First-principles data

| compound | case | method | remark | result |
|---|---|---|---|---|
| interstitial C near the interface between nitrided SiO<sub>2</sub> and the (11-20) face of 4H-SiC | 0.9 Å into the 4H-SiC from interface 2, bonded to 1 O at charge +2, bonded to 1 N + 3 Si at charge -2 | DFT-HSE06 | one site in one model; includes a wider rearrangement of the stack; this method missed its lab check; includes rebonding | vertical level above valence band of 4H-SiC (charge -2 to -1) 1.71 eV; relaxation energy after the vertical transition (charge -2 to -1) 1.35 eV; mass-weighted displacement ΔQ between the charge states (-1/-2) 10.6 amu^½ Å |
| silicon vacancy close to the interface between an Al<sub>2</sub>O<sub>3</sub> overlayer and 4H-SiC(0001) | in 4H-SiC, 3.3 Å from interface 1 on the Si face (0001) facing Al<sub>2</sub>O<sub>3</sub>, bonded to 4 C | DFT-HSE06 | one site in one model; the defect moves or rebonds away from this site; this method missed its lab check | vertical level above valence band of 4H-SiC (charge +2 to +1) 1.81 eV; relaxation energy after the vertical transition (charge +2 to +1) 0.43 eV; vertical level above valence band of 4H-SiC (charge +1 to +2) 0.94 eV; relaxation energy after the vertical transition (charge +1 to +2) 0.45 eV; mass-weighted displacement ΔQ between the charge states (+2/+1) 1.1 amu^½ Å |